First-principles data

Q: What does HSE06 give for the O-decorated V_N near the interface between Al2O3 and Al0.25Ga0.75N(0001) (distance from interface 1 1.5 Å, within Al0.25Ga0.75N, (0001) Ga-face in contact with Al2O3) (remark: one site in one model; the defect moves or rebonds away from this site; not checked against measurements)?
A: The dissociation energy for release of a free O atom, defect charge q = +1 in both initial and final states is 7.27 eV, the O binding energy relative to the gas-phase atom (positive when bound, E_F midway between the VBM and CBM of Al0.25Ga0.75N) is 7.27 eV and the O binding energy E_b (free-atom reference, positive if bound, E_F at the Al0.25Ga0.75N CBM) is 7.27 eV.

Q: What does HISS give for a regular Si–Si bond with an extra O near the interface of SiO2 on Si0.5Ge0.5(001) strained to the silicon lattice (located in Si0.5Ge0.5, interface 1 at a distance of 1.6 Å) (remark: one site in one model; not checked against measurements)?
A: The dissociation energy for release of a free O atom, defect charge q = 0 in both initial and final states is 7.22 eV, the binding energy relative to an isolated O atom (positive if bound) with the Fermi level at the valence band maximum of Si0.5Ge0.5 is 7.22 eV, the O binding energy relative to the gas-phase atom (positive when bound, E_F midway between the VBM and CBM of Si0.5Ge0.5) is 7.22 eV and the O binding energy E_b (free-atom reference, positive if bound, E_F at the Si0.5Ge0.5 CBM) is 7.22 eV.

Q: What does r2SCAN give for an N vacancy with added O near the interface of Si3N4 on Si(001) (0.3 Å into the amorphous Si3N4 from interface 1) (remark: one site in one model; a nearby site is lower; a lower state of another sort isn't counted; the defect moves or rebonds away from this site; includes a wider rearrangement of the stack; its depth differs with its charge; not checked against measurements)?
A: The dissociation energy for release of a free O atom, defect charge q = +1 in both initial and final states is 10.88 eV.

Q: What does r2SCAN give for an As dangling bond backed by one each of As, Ga and In, with an O atom added, near the interface of Al2O3 on As-terminated In0.5Ga0.5As(001) (0.9 Å beneath the top (001) surface of In0.5Ga0.5As, As-terminated, in contact with Al2O3, interface 1) (remark: one site in one model; a lower electronic state wasn't relaxed; the site was built around H, so may be tight; a lower structure may be missing; the passivant also bonds to other atoms; not checked against measurements)?
A: The dissociation energy for release of a free O atom, defect charge q = +1 in both initial and final states is 4.78 eV.